Simulation summary

GeS (P3m1, #156), -1% biaxial strain in the (0001) plane by HSE12s -> calculated band gap 1.05 eV; vs experimental value: unstrained GeS (orthorhombic, Pnma): band gap = 1.65 eV (direct)
BaPtCuGe₂ (I4̄m2, #119) by r2SCAN+SOC -> calculated band gap 0.00 eV
Ca₄As₂BrI (R3̄m, #166), +3% shear strain between [11-20] and [1-100] by DFT (r2SCAN) -> calculated band gap 1.76 eV
ScSeF (P6₃/mmc, #194) by QSGW -> calculated band gap 2.59 eV
GaAl₂N₂P (Cm, #8), +2.4% biaxial strain in the (100) plane, other dimensions held by B3LYP -> calculated band gap 1.85 eV
ordered Sc₀.₂₅Al₀.₇₅N (Amm2, #38), at 20 GPa by ωB97X -> calculated band gap 9.19 eV
BaSrAuAs (F4̄3m, #216), on the lattice of BaSrAuSb by EV93 -> calculated band gap 0.77 eV
CaCl₂ (P4₂/mnm, #136) by DFT (r2SCAN) -> calculated band gap 5.95 eV; vs experimental value: CaCl2 (Pnnm): band gap = 10.5 eV (single crystal, XPS and quantum yield)
Mo₂NiSi₂ (P4/mbm, #127) by r2SCAN+rVV10 -> calculated band gap 0.00 eV
CdSnGeZnO₄ (Pm, #6), +4.5% shear strain between [010] and [001] by PBE0+SOC -> calculated band gap 2.37 eV
Ba₂SiGeO₆ (P2₁, #4) by DD-RSH-CAM -> calculated band gap 7.95 eV
stannite Cu₂CdSiTe₄, -3% uniaxial strain along [100], other dimensions held by DFT (LDA) -> calculated band gap 0.34 eV